{"formula": "Pt5Cu3", "sg": "R-3m", "xc": "r²SCAN+SOC", "heat of formation [eV/atom]": -0.1}
{"formula": "LaCrAs2", "sg": "R-3m", "xc": "PBEsol", "heat of formation [eV/atom]": -0.8}
{"formula": "orthorhombic AlAg5La6", "sg": "Cmmm, orthorhombic", "xc": "HSE06", "remark": "doubtful: it includes the strain energy of another functional's geometry", "heat of formation [eV/atom]": -0.3}
{"formula": "orthorhombic SnHgCu2S4", "sg": "Pmn21, orthorhombic", "xc": "r²SCAN", "heat of formation [eV/atom]": -0.4}
{"formula": "cubic Zn3Hf3N", "sg": "Fd-3m, cubic", "xc": "BEEF-vdW", "remark": "doubtful: it includes the strain energy of another functional's geometry", "heat of formation [eV/atom]": -0.7}
{"formula": "chalcopyrite cadmium germanium phosphide", "sg": "I-42d, tetragonal", "xc": "r²SCAN", "heat of formation [eV/atom]": -0.2, "experiment": "formation enthalpy = -97.2 kJ/mol"}
{"formula": "Ga7BAs4Sb4", "sg": "Amm2", "xc": "HSE06", "heat of formation [eV/atom]": -0.2}
{"formula": "Mg3HgSe4", "sg": "P-43m", "xc": "MS2", "remark": "doubtful: it includes the strain energy of another functional's geometry", "heat of formation [eV/atom]": -1.1}
{"formula": "Pd5Cu2Sb", "sg": "I4/mmm", "xc": "HSE06", "remark": "doubtful: it includes the strain energy of another functional's geometry", "heat of formation [eV/atom]": -0.4}
{"formula": "rhombohedral Zn3HgSeTe3", "sg": "R3m, rhombohedral", "xc": "LDA", "remark": "doubtful: it includes the strain energy of another functional's geometry", "heat of formation [eV/atom]": -0.2}
{"formula": "tetragonal Nb2Ti5HfN8", "sg": "I4/mmm, tetragonal", "xc": "r²SCAN", "heat of formation [eV/atom]": -1.7}
{"formula": "orthorhombic AlZnV2Ti2C2", "sg": "Imm2, orthorhombic", "xc": "r²SCAN", "heat of formation [eV/atom]": -0.6}
{"formula": "orthorhombic AlZnTi3", "sg": "Cmcm, orthorhombic", "xc": "vdW-DF-cx", "remark": "doubtful: it includes the strain energy of another functional's geometry", "heat of formation [eV/atom]": -0.3}
{"formula": "tetragonal Al5Ni4Ru", "sg": "P4/m, tetragonal", "xc": "PBEsol", "heat of formation [eV/atom]": -0.7}
{"formula": "trigonal SnPbK2As2", "sg": "P3m1, trigonal", "xc": "rev-vdW-DF2", "remark": "doubtful: it includes the strain energy of another functional's geometry", "heat of formation [eV/atom]": -0.4}
{"formula": "orthorhombic YLaSi2", "sg": "Amm2, orthorhombic", "xc": "LDA", "heat of formation [eV/atom]": -0.8}